1. Sc<sub>5</sub>Se<sub>4</sub>S(110) (I4/m, No. 87), 12.0 Å film: DFT-r2SCAN mean NN distance 2.580 Å, slab thickness between the outermost nuclei 11.17 Å, shortest interatomic distance 2.443 Å
2. Ga<sub>2</sub>Nb<sub>3</sub>C(001) (P4<sub>1</sub>32, No. 213), 7.0 Å film: DFT-r2SCAN mean NN distance 2.255 Å, slab thickness between the outermost nuclei 6.135 Å, shortest interatomic distance 1.959 Å